{"formula": "low-density amorphous structure of InGaZnO4 at 5.24 grams per cubic centimetre", "case": "O atom (bonded to 2 Ga and 1 Zn; 2.81 Å from the defect) at an O vacancy (charge 0; the missing O was bonded to 1 Ga and 2 Zn; nearest metals Zn at 1.4 Å, Zn at 1.6 Å, Ga at 1.6 Å, Zn at 3.5 Å and Ga at 3.6 Å)", "xc": "r2SCAN", "remark": "such values missed their lab check; a learned potential made the glass", "quadrupole coupling C_Q of ¹⁷O [MHz]": 5.16, "field-gradient asymmetry η": 0.56}